[DFT-r2SCAN] BaZnOS (barium zinc oxysulfide) in P63mc: static dielectric constant = 11.7
[DFT (LDA)] In2NaI3 in Immm, -1.5% biaxial strain parallel to (010): static dielectric constant = 16.4